Within PBEsol on r2SCAN geometries, solute Si atoms in gold dialuminide in Fm-3m (element-rich limits at μ$_i$ = μ$_i$(pure element) or where a vacancy formation energy reaches zero, other compounds neglected) (remark: the same calculation in r2SCAN missed its lab check) is found to have an equilibrium activation energy Q for diffusion via Al vacancies in the Au-rich limit, measured from its lowest-energy site of 2.21 eV and an equilibrium activation energy for diffusion by the Al vacancy mechanism, relative to its most stable site (Al-rich limit) of 3.57 eV.